Simulation summary

formula; symmetry; system; method; remark; result
AuCu₃Zn₄; P4/mmm, #123; -; r²SCAN+SOC; -; density of states within about 0.4 eV of the Fermi level 0.240 states/eV per atom
La2Ir4RhGe3; C222; Fe substituting for Ir (site 1 of 3), 1 in 12; HSE06 hybrid DFT; -; density of states within about 0.4 eV of the Fermi level 0.412 states/eV per atom
S₂Se₆TaW₃; Pmm2, #25; neutral W antisite on the S site, 24-atom simulation cell; HSE12; -; density of states within about 0.4 eV of the Fermi level 0.017 states/eV per atom
Ga₂SnSr₅; Fmmm, #69; neutral Sn-site vacancy, 32-atom simulation cell; r²SCAN-L; -; density of states within about 0.4 eV of the Fermi level 0.870 states/eV per atom
Al₂CoRu; Cmmm, #65; -; HSE06 hybrid DFT; -; density of states within about 0.4 eV of the Fermi level 0.303 states/eV per atom
Au₃In₂Sb; Cmcm, #63; -; HSEsol; -; density of states within about 0.4 eV of the Fermi level 0.310 states/eV per atom
SrPtGa6; P4/mmm; neutral Ga-on-Pt antisite, 32-atom cell; DFT (PBEsol); doubtful; density of states within about 0.4 eV of the Fermi level 0.262 states/eV per atom
Pd20Te7; R-3; Br substituting for Te (12-fold site), 1 in 14; vdW-DF2; -; density of states within about 0.4 eV of the Fermi level 0.458 states/eV per atom
Ba₂In₄SnZn₃; P4̄m2, #115; -; optB88-vdW; -; density of states within about 0.4 eV of the Fermi level 0.376 states/eV per atom
WIr2Al8; Immm; -; DFT (PBEsol); -; "density of states within about 0.4 eV of the Fermi level 0.260 states/eV per atom; shear modulus (Hill average) 95.78 GPa; Young's modulus (Hill average) 239.4 GPa; Poisson's ratio (Hill average) 0.249; longitudinal speed of sound in a polycrystal 6.035 km/s; transverse speed of sound in a polycrystal 3.486 km/s"
Ca₃O₆Ta; R3̄, #148; neutral Ca antisite on the Ta site (site 2 of 2), 40-atom simulation cell; DFT (PBEsol); -; density of states within about 0.4 eV of the Fermi level 1.019 states/eV per atom
CCoLa₂Mg; P4/mmm, #123; B replacing C, 1 out of 6; DFT-LDA; -; density of states within about 0.4 eV of the Fermi level 0.665 states/eV per atom
MoNbS₈V₂; Imm2, #44; Hf replacing vanadium, 1 out of 4; HSE06+D3(BJ); doubtful: the cells may be in different spin or electronic states, so their differences needn't come from the stated change; "density of states within about 0.4 eV of the Fermi level 0.174 states/eV per atom; spin polarisation near the Fermi level 27.51 %"
SbZr; Cmcm, #63; neutral Sb-site vacancy (9-fold site), 36-atom simulation cell; HSE06 hybrid DFT; -; density of states within about 0.4 eV of the Fermi level 0.458 states/eV per atom
Al₅Co₂PtRu₂; P4mm, #99; neutral Al-site vacancy (site 2 of 5), 40-atom simulation cell; r²SCAN+rVV10; -; "density of states within about 0.4 eV of the Fermi level 0.518 states/eV per atom; spin polarisation near the Fermi level -3.66 %; largest spin moment on one atom 0.513 μB"
Au2Cu3InSn6; P-3m1; neutral Sn vacancy (site 2 of 3), 36-atom cell; r2SCAN meta-GGA; -; density of states within about 0.4 eV of the Fermi level 0.380 states/eV per atom
1T-HfTe2; P-3m1; Ag substituting for Hf, 1 in 9; r²SCAN+D3(BJ); -; density of states within about 0.4 eV of the Fermi level 0.294 states/eV per atom
C₁₄FHf₃Mo₃Zr₉; Cm, #8; -; HSE03; -; density of states within about 0.4 eV of the Fermi level 0.223 states/eV per atom
BRh₃Sc; Pm3̄m, #221; neutral Rh-site vacancy, 35-atom simulation cell; DFT (PBEsol); -; density of states within about 0.4 eV of the Fermi level 0.496 states/eV per atom
NbSe₈Ta₂W; Pmm2, #25; Bi replacing Se (next to 1 Ta and 2 W), 1 out of 16; r2SCAN meta-GGA; -; density of states within about 0.4 eV of the Fermi level 0.540 states/eV per atom
Au₅MgPd₂; Pbam, #55; Zn replacing Au (site 3 of 3), 1 out of 20; r²SCAN+SOC; -; density of states within about 0.4 eV of the Fermi level 0.260 states/eV per atom
CaCuIn; P31m; neutral Cu-on-In antisite, 27-atom cell; HSE06 hybrid DFT; -; density of states within about 0.4 eV of the Fermi level 0.438 states/eV per atom
TiPd2; I4/mmm; Cd substituting for Ti, 20% Cd; r2SCAN meta-GGA; -; density of states within about 0.4 eV of the Fermi level 0.624 states/eV per atom
GaRuSr₂; R3m, #160; Al replacing Ga, x_Al = 25%; AM05; -; density of states within about 0.4 eV of the Fermi level 0.690 states/eV per atom